Simulation summary

When CoSi in Pnma (+2.4% biaxial strain in the (001) plane) is calculated with HSE, the volume is 11.5 Å³/atom.
We ran BLYP on IrLaScSr₂ in P4/mmm and found that its volume is 38.9 Å³/atom.